Calculated properties

* Zn4NdBa3 in P4/mmm, tetragonal: mBEEF DOS within ~0.2 eV of EF 1.330 states/eV per atom, degree of spin polarisation around EF 41.94 %, highest spin magnetic moment among all atomic sites 3.310 μB